DFT results

Task: estimate the MS2 result for NaLu6Pt7 (R-3).
Answer: volume 19.2 Å³/atom